Computed values

We ran rev-vdW-DF2 on the band of the antisymmetric Sn-O stretch of OH bonded to Sn (one mode per cell) at the reacting site before the step Sn-O-H* + HfCl4 → Sn-O-HfCl3* + HCl (earlier: SnCl4 binds at O-H and loses Cl as HCl, then H2O replaces the grafted group's Cl with OH, releasing HCl (three times)) on (101) surface of α-cristobalite SiO2 with 4.9 Q³ silanols/nm² (1.6 nm² supercell) and found that its average interatomic distance in the bonds that stretch is 2.006 Å.
We ran rev-vdW-DF2 on the band of the Hf-O stretch of OH bonded to three Hf (mixed with the symmetric Hf-O stretch of OH bonded to two Hf; the higher in wavenumber of 2 such; one mode per cell) at the reacting site before the step O-H* + O-HfCl3* → (O)2HfCl2* + HCl (earlier: HfCl4 binds at O-H and loses Cl as HCl; one surface proton had also moved) on hydroxylated monoclinic HfO2(001), with 7.6 bridging OH per nm² (1.1 nm² cell) and found that its average interatomic distance in the bonds that stretch is 2.133 Å.